DFT results

HSE06 predicts that rhombohedral Sr2AgSb [#166] (remark: doubtful: the gap is so narrow that the bands may be inverted) has an average electron effective mass of 0.15 m0. r2SCAN predicts that trigonal Au2TiF6 [#162] (with the lattice vectors of Ag2TiF6) has a mean NN distance of 1.996 Å and an average nearest-neighbor distance at the 6-coordinate Au site of 2.450 Å. HISS gives Pb2CuAuO4 [P4/mmm] a computed bandgap energy of 0.00 eV. r2SCAN gives hexagonal Ta2GaB [#194] a unit-cell edge length a of 3.183 Å, a lattice parameter c of 13.52 Å, a volumetric mass density of 12.38 g/cm3 and a mean NN distance of 2.371 Å. HSE06 predicts that tetragonal YTa2Si2C [#123] has a computed bandgap energy of 0.00 eV. HSE06+D3(BJ) gives trigonal NbMoS3Se [#156] a DOS near E_F (about ±0.2 eV) of 0.357 states/eV per atom, a modulus of rigidity (Hill average) of 44.25 GPa, a polycrystalline Young's modulus (Hill) of 109.5 GPa, a c11 of 227.3 GPa, a c12 of 60.18 GPa and a c13 of 10.97 GPa. rVV10 predicts that 3R-molybdenum diselenide (ε_[1-100] = +1%, uniaxial) has a volume per atom of 21.4 A^3/atom. r2SCAN gives tetragonal Cs2GeF2Cl4 [#139] (P = 1 GPa) a ⟨ε_∞⟩ of 2.571, a n_∞ (orientational average) of 1.604 and a birefringence (n_e − n_o) of -0.061. SCAN+rVV10 gives cubic Pd2AlSn3 [#224] (remark: doubtful: it includes the strain energy of another functional's geometry) an E_form of -0.46 eV atom⁻¹. PBEsol predicts that hexagonal SrPt3Zn2 [#191] has an electrical resistivity at 300 K of 9.9 μΩ-cm. r2SCAN predicts that tetragonal TlInCd2F4Cl2 [#107] (P = 4 GPa) has a min. optical phonon freq. at Γ (imag. as negative) of 21.93 cm^-1, a ⟨ε_∞⟩ of 3.632 and a n_∞ (orientational average) of 1.906. HSE06 gives tetragonal BaCaSb2N2 [#115] a computed bandgap energy of 0.00 eV. r2SCAN predicts that monoclinic SrCaSn3O8 [#8] has an E_form of -2.33 eV atom⁻¹. r2SCAN gives Ba2Ga2TaNbO10 [P-1] (+2.4% biaxial strain in the (001) plane, other dimensions held) a mean NN distance of 1.999 Å, a min. Nb–1NN distance of 1.963 Å and a maximum distance from Nb to its first-shell neighbors of 2.043 Å. r2SCAN predicts that Li2TaNbO6 [Imm2] has a computed bandgap energy of 3.14 eV. LAK gives CaSnSeTe [Pmm2] a hole effective mass m_h* harmonically averaged over directions of 0.088 m0. HSE06 predicts that tetragonal NbWRu6Si4 [#139] (ε_[001] = +1%, uniaxial) has a DOS near E_F (about ±0.4 eV) of 0.348 states/eV per atom. PBEsol predicts that tetragonal TaVCr4Ga2 [#139] (remark: doubtful) has a compression modulus of 178 GPa. PBEsol predicts that Cu2NiPt [P4/mmm] (on the lattice of Cu2NiCo) (remark: without LO-TO splitting) has a highest phonon wavenumber at q = 0 (without LO–TO splitting) of 316 cm^-1. PET-OMAD-S (machine-learned potential) gives CdSn4S2Se3 [R3m] a volume per atom of 32.0 A^3/atom. PET-OMat-S (machine-learned potential) gives rhombohedral CsAg2RhF6 [#148] (ε_[11-20] = +0.8%, uniaxial) a volume per atom of 18.5 A^3/atom. r2SCAN+rVV10 gives cubic AgAu3In8 [#221] a DOS near E_F (about ±0.4 eV) of 0.316 states/eV per atom. r2SCAN predicts that orthorhombic ordered InTe0.5S0.5 [#31] (ε_[001] = -1%, uniaxial) has a computed bandgap energy of 1.53 eV. vdW-DF-cx predicts that rhombohedral ordered AlP0.75As0.25 [#160] (P = 8 GPa) has a volume per atom of 19.5 A^3/atom.